First-principles data

Calculations on the zinc interstitial in 4H-SiC (polytype 4H, charge state 0, defect conc. 1E20/cm³) with HSE06 (partly with r2SCAN force constants) + T-matrix and Boltzmann transport (remark: the same calculation in r2SCAN missed its lab check; from a small supercell, whose images affect the defect strongly) yield an average defect scattering rate of 2 THz phonons from the force-constant difference alone of 0.10 ns⁻¹, an average defect scattering rate of 3 THz phonons from the force-constant difference alone of 0.60 ns⁻¹, an average defect scattering rate of 4 THz phonons from the force-constant difference alone of 2.3 ns⁻¹, an average defect scattering rate of 6 THz phonons from the force-constant difference alone of 24 ns⁻¹, an average defect scattering rate of 8 THz phonons from the force-constant difference alone of 140 ns⁻¹ and an average defect scattering rate of 12 THz phonons from the force-constant difference alone of 130 ns⁻¹.
With HSE06 (partly with r2SCAN force constants) + T-matrix and Boltzmann transport, we obtain for a substitutional nickel atom in cubic diamond (C) (1×10²⁰ cm⁻³ of defects in the +2 charge state, neglecting phonon-carrier scattering) (remark: the same calculation in r2SCAN missed its lab check on dopants that give free carriers; from a small supercell, whose images affect the defect strongly) an average defect scattering rate of 4 THz phonons from the force-constant difference alone of 0.30 ns⁻¹, an average defect scattering rate of 6 THz phonons from the force-constant difference alone of 1.8 ns⁻¹, an average defect scattering rate of 8 THz phonons from the force-constant difference alone of 7.6 ns⁻¹, an average defect scattering rate of 12 THz phonons from the force-constant difference alone of 290 ns⁻¹, an average defect scattering rate of 16 THz phonons from the force-constant difference alone of 110 ns⁻¹ and an average defect scattering rate of 24 THz phonons from the force-constant difference alone of 100 ns⁻¹.
With PBEsol (partly with r2SCAN force constants) + T-matrix and Boltzmann transport, we obtain for substitutional arsenic on the oxygen site in rhombohedral ZnInGaO₄ (R3m) (ordered crystal model, O site in a 1 Ga/3 Zn coordination shell, defect charge q = -1, N_def = 1×10^20 cm^-3, phonon-electron scattering omitted) (remark: the same calculation in r2SCAN missed its lab check on dopants that give free carriers; the defect's scattering is probably a little low; the change in the bonds probably reaches beyond the atoms calculated; the real, disordered material conducts heat much less well) an average defect scattering rate of 0.5 THz phonons from the force-constant difference alone of 0.038 ns⁻¹, an average defect scattering rate of 1 THz phonons from the force-constant difference alone of 0.79 ns⁻¹, an average defect scattering rate of 1.5 THz phonons from the force-constant difference alone of 7.2 ns⁻¹, an average defect scattering rate of 2 THz phonons from the force-constant difference alone of 71 ns⁻¹, an average defect scattering rate of 3 THz phonons from the force-constant difference alone of 80 ns⁻¹ and an average defect scattering rate of 4 THz phonons from the force-constant difference alone of 86 ns⁻¹.